DFT results

Within GGA-PBE, the Pd-Ga compound Pd3Ga (I4/mcm, no. 140) is found to have a density of 10.64 g/cm³, an energy above competing phases of 12 meV/atom, a cohesive energy of 3.92 eV/atom and a states at Fermi level of 0.60 per eV per atom.
Within GGA-PBE, Na7Au (Fm-3m) is found to have a density of 2.44 g/cm³, an energy above competing phases of 67 meV/atom, a cohesive energy of 1.37 eV/atom and a states at Fermi level of 0.37 per eV per atom.
the cesium tin fluoride CsSnF5 (C2/m, no. 12) was studied in r²SCAN, where its density equals 4.54 g/cm³, its energy above competing phases equals -1 meV/atom and its cohesive energy equals 4.07 eV/atom.
Within r2SCAN+rVV10, the cesium gold indium bromide Cs2AuInBr6 (Fm-3m, no. 225) is found to have a density of 5.35 g/cm³, an energy above competing phases of 85 meV/atom, a cohesive energy of 2.94 eV/atom and a states at Fermi level of 0.15 per eV per atom.